Simulation summary

Q: What does DD-PBE0 on HSE06 geometries give for a scandium-on-gallium substitution adjacent to a gallium vacancy defect in wurtzite GaN (space group #186) (charge -2, spin 1/2, about C1 symmetry, nucleus: Ga with 4 N at 1.92 to 1.96 Å, 1.92 Å from the atom with the most spin, the higher in isotropic coupling's size of 2 such) (remark: the isotropic part lacks core polarization)?
A: The Fermi contact term for ⁶⁹Ga is -98.6 MHz and the ⁶⁹Ga anisotropic hyperfine parameter b (A∥ = a + 2b) is 0.98 MHz.